Calculated properties

formula & symmetry & case & method & remark & result \\
\hline
SmAuPb & P63mc, No. 186 & - & DFT-r2SCAN & 4f moments left out & magnetic moment 0.00 μB per atom \\
(NO2)8Tc(AsF6)7F6 & P1, No. 1 & - & r2SCAN+rVV10 & - & formation energy -1.69 eV per atom \\
Ag2MgO4 & I41/amd, No. 141 & - & r2SCAN+U+rVV10 & - & theoretical least direct gap 1.24 eV \\
V2Al5Ge5 & Cmcm & - & DFT-r2SCAN & - & shear modulus 73 GPa; Young's modulus 177 GPa \\
Cs2BeTe2 & Ibam, No. 72 & - & r2SCAN+rVV10 & - & volume 39.1 Å³ per atom \\
Tl6WO12 & R-3 & (0001) surface & r2SCAN+rVV10 & - & surface energy 0.73 J/m² \\
Gd2HgS4 & Fd-3m & (311) surface & DFT-r2SCAN & - & surface energy 0.62 J/m² \\
Sr3BiO6 & R-3, No. 148 & - & DFT-r2SCAN & - & shear modulus 26 GPa; Young's modulus 71 GPa \\
SmCrO3 (121) & Pnma, No. 62 & - & DFT-r2SCAN & - & adsorption energy of whole NH3 in r2SCAN -1.41 eV \\
CaSbO3 & R3 & - & DFT-r2SCAN & - & volume 13.9 Å³ per atom \\
LiUO2(BO3) & P21/c, No. 14 & (100)-oriented surface & HSE06, as a correction to r2SCAN+rVV10 & - & ionisation energy by HSE06 8.50 eV; electron affinity by HSE06 4.52 eV \\
RaCu2BiSb & P4/nmm, No. 129 & - & r2SCAN+rVV10 & - & bulk modulus 61 GPa \\
Pr3InO (110) & Pm-3m, No. 221 & - & DFT-r2SCAN & - & surface energy 1.19 J/m² \\
calcium ferrite-type CaAl2O4 (101) & Pnma, No. 62 & - & G0W0@r2SCAN, with the vacuum from r2SCAN & about 3.9 eV less on a face of like energy & electron affinity by G0W0 at the most stable face 1.14 eV; ionisation energy by G0W0 at the most stable face 9.49 eV \\
Er2(SeO3)3 & P-1, No. 2 & - & DFT-r2SCAN & 4f levels left out & theoretical band gap 4.46 eV \\
ZrTaTe4 & P-3m1, No. 164 & - & r2SCAN+D4 & - & volume 29.4 Å³ per atom \\
La2InO2 & I4/mmm & (001) surface & DFT-r2SCAN & on (001), C next to La, H to In and La & barrier to splitting adsorbed CH4 in r2SCAN 1.10 eV; barrier to splitting gaseous CH4 in r2SCAN 0.862 eV; transition-state energy for splitting CH4 in r2SCAN 0.86 eV \\
V6SiC4 & Cmcm & - & DFT-r2SCAN & - & formation energy -0.62 eV per atom \\
CuMgInTe3 (112) & I-42d, No. 122 & - & DFT-r2SCAN & may be polar & surface energy 0.43 J/m² \\
La6Ir3Zn (20-1) & P21/m, No. 11 & - & DFT-r2SCAN & - & work function 2.82 eV \\
Cs2SrI4 & I4/mmm, No. 139 & - & DFT-r2SCAN & - & density 3.62 g/cm³; energy above competing phases 36 meV/atom; cohesive energy 3.02 eV/atom \\
β-CrPO4 & - & - & r2SCAN+U & - & magnetic moment 0.00 μB per atom \\
MnFeB & C2/m & (011) surface & DFT-r2SCAN & - & work function 4.77 eV \\
V8GaC4 & C2/m & dilute Mo solute & DFT-r2SCAN & - & heat of solution of Mo 0.16 eV; heat of solution of Mo at saturation 0.20 eV; change of volume by one atom of Mo 0.1 Å³ \\